Simulation summary

[a collision-limit estimate on PBE0-D3(BJ)] gas-phase reaction AlBr3(NCMe) → AlBr3 + MeCN, NCMe: acetonitrile (remark: not checked against measurements): log10 of an upper bound on the high-pressure rate constant in s⁻¹ (200 °C) = 4.8, log10 of an upper bound on the high-pressure rate constant in s⁻¹ (300 °C) = 7.1, log10 of an upper bound on the high-pressure rate constant in s⁻¹ (400 °C) = 8.7
[r2SCAN+rVV10] Sc-doped wurtzite AlN with Sc on 33.3% of cation sites, (0001) thin film under +1% biaxial strain, one quasirandom Al32Sc16N48 supercell: mean Born effective charge of Al (perpendicular to c) = 2.64 e, mean Born effective charge of Al (along c) = 2.79 e, mean Born effective charge of Sc (perpendicular to c) = 2.99 e, mean Born effective charge of Sc (along c) = 3.28 e, mean Born effective charge of N (perpendicular to c) = -2.76 e, mean Born effective charge of N (along c) = -2.95 e
[r2SCAN+rVV10] a-SiO2 with OH:Si = 1:6 (Si36O75H6 cell), one CO2 molecule, transition-state structure in the ring of 9 Si and 9 O forming one cell's limiting constriction, whose centre lies 1.22 Å from the nearest atom of the undistorted network, shortest contact 2.44 Å from guest C to host O (remark: the glass is a bond-switching model; a lower path may be missing): harmonic wavenumber of the guest with the glass held still (highest mode) = 2420 cm-1, harmonic wavenumber of the guest with the glass held still (2nd highest mode) = 1360 cm-1, harmonic wavenumber of the guest with the glass held still (3rd highest mode) = 630 cm-1, harmonic wavenumber of the guest with the glass held still (4th highest mode) = 610 cm-1, harmonic wavenumber of the guest with the glass held still (5th highest mode) = 250 cm-1, harmonic wavenumber of the guest with the glass held still (6th highest mode) = 210 cm-1
[RPBE on rescaled PBEsol geometries] Al (Fm-3m), surface step with line direction [010] on the (100) plane, no reconstruction, monolayer-high, from the (701) vicinal surface with 14.1 Å wide terraces (remark: such dipoles came out smaller than the few measured ones): step dipole moment per period (positive if it lowers the work function) = 0.083 D